compound  symmetry  system  functional  electron work function [eV]
TaW4Mo4  I4/mmm  (100) surface, 4.7 Å film  PBEsol  4.1
Ti-Zn-Ga compound TiZnGa  P-6m2, no. 187  (11-20)-oriented surface, 12.5 Å thick film  r2SCAN  4.7
Hf-Ta-Nb compound HfTa₂Nb₂  R-3m, no. 166  (0001)-oriented surface, 9.5 Å thick film  r2SCAN+SOC  4.0
Sr-Ag-Al compound SrAg₂Al₂  I4/mmm, no. 139  (1 0 0)-oriented surface, 8.7 Å thick film  HSE06  3.4